uncovered (100) face of copper, O atom (bonded to 4 Cu of the surface) of reacted N2O (split into N2 (on Cu) and O (on Cu)), adsorbed at a surface density of 0.99 × 10¹⁴ per cm²
functional: r2SCAN+rVV10
remark: other products may be lower
shortest bond length O-Cu (to the surface): 1.96 Å
longest bond length O-Cu (to the surface): 1.97 Å
height above the adsorbate-free surface's top heavy atom: 0.8 Å